LaRh4Bi intermetallic (space group #216); DFT (r2SCAN); electrons per atom (filled shells, La 5d) 2.3; band centre from the Fermi level (filled shells, La 5d) -2.86 eV; electrons per atom (filled shells, La 4f) 0.2; band centre from the Fermi level (filled shells, La 4f) -1.77 eV; electrons per atom (filled shells, Rh 4d) 8.3; band centre from the Fermi level (filled shells, Rh 4d) -2.31 eV
Ca3In2Sn3 (space group Cmcm); DFT (r2SCAN); electrons per atom (filled shells, In 5s) 1.3; band centre from the Fermi level (filled shells, In 5s) -6.00 eV; electrons per atom (filled shells, In 5p) 2.3; band centre from the Fermi level (filled shells, In 5p) -3.27 eV; electrons per atom (filled shells, Sn 5s) 1.5; band centre from the Fermi level (filled shells, Sn 5s) -7.33 eV
Sc6AsS4 (space group #63); DFT (r2SCAN); electrons per atom (filled shells, S 3p) 4.7; band centre from the Fermi level (filled shells, S 3p) -5.54 eV
Y2PtAu (space group Fm-3m); DFT (r2SCAN); electrons per atom (filled shells, Y 4d) 2.1; band centre from the Fermi level (filled shells, Y 4d) -2.83 eV; electrons per atom (filled shells, Pt 5d) 9.0; band centre from the Fermi level (filled shells, Pt 5d) -3.34 eV; electrons per atom (filled shells, Au 5d) 9.6; band centre from the Fermi level (filled shells, Au 5d) -5.25 eV
BiSb3Se6 (space group P21/m); r2SCAN+rVV10; electrons per atom (filled shells, Bi 6s) 2.0; band centre from the valence band top (filled shells, Bi 6s) -10.83 eV; electrons per atom (filled shells, Bi 6p) 2.3; electrons per atom (filled shells, Sb 5s) 1.9; band centre from the valence band top (filled shells, Sb 5s) -8.58 eV; electrons per atom (filled shells, Sb 5p) 2.5
Sc3PS2 (space group #71); DFT (r2SCAN); electrons per atom (filled shells, Sc 3d) 1.9; band centre from the Fermi level (filled shells, Sc 3d) -3.62 eV; electrons per atom (filled shells, P 3p) 4.1; band centre from the Fermi level (filled shells, P 3p) -3.70 eV; electrons per atom (filled shells, S 3p) 4.8; band centre from the Fermi level (filled shells, S 3p) -5.42 eV
bismuth magnesium manganese oxide BiMg2MnO6 (space group #63); r2SCAN+U; electrons per atom (filled shells, O 2p) 5.1; band centre from the valence band top (filled shells, O 2p) -3.12 eV
Ni7Sn8 intermetallic (space group #10); DFT (r2SCAN); electrons per atom (filled shells, Ni 3d) 8.9; band centre from the Fermi level (filled shells, Ni 3d) -2.06 eV; electrons per atom (filled shells, Sn 5s) 1.5; band centre from the Fermi level (filled shells, Sn 5s) -7.74 eV; electrons per atom (filled shells, Sn 5p) 2.7; band centre from the Fermi level (filled shells, Sn 5p) -3.80 eV
platinum vanadium sulfide Pt3V2S8 (space group #55); DFT (r2SCAN); electrons per atom (filled shells, Pt 5d) 8.4; band centre from the valence band top (filled shells, Pt 5d) -3.73 eV; electrons per atom (filled shells, V 3d) 3.8; band centre from the valence band top (filled shells, V 3d) -2.55 eV; electrons per atom (filled shells, S 3p) 4.4; band centre from the valence band top (filled shells, S 3p) -3.61 eV
cesium yttrium protactinium sulfide Cs2YPaS4 (space group #10); r2SCAN+rVV10; electrons per atom (filled shells, Cs 5p) 5.9; band centre from the Fermi level (filled shells, Cs 5p) -10.50 eV; electrons per atom (filled shells, Y 4d) 1.8; electrons per atom (filled shells, Pa 6d) 2.5; electrons per atom (filled shells, Pa 5f) 1.8; band centre from the Fermi level (filled shells, Pa 5f) -1.17 eV
lithium gadolinium sulfide LiGdS2 (space group #166); DFT (r2SCAN); electrons per atom (filled shells, Gd 5d) 1.8; electrons per atom (filled shells, Gd 4f) 7.1; band centre from the valence band top (filled shells, Gd 4f) -3.89 eV; electrons per atom (filled shells, S 3p) 4.9; band centre from the valence band top (filled shells, S 3p) -1.70 eV
copper titanium oxide Cu3TiO4 (space group #58); r2SCAN+U; electrons per atom (filled shells, Cu 3d) 9.5; band centre from the valence band top (filled shells, Cu 3d) -2.63 eV; electrons per atom (filled shells, Ti 3d) 1.9; band centre from the valence band top (filled shells, Ti 3d) -4.47 eV; electrons per atom (filled shells, O 2p) 5.1; band centre from the valence band top (filled shells, O 2p) -3.99 eV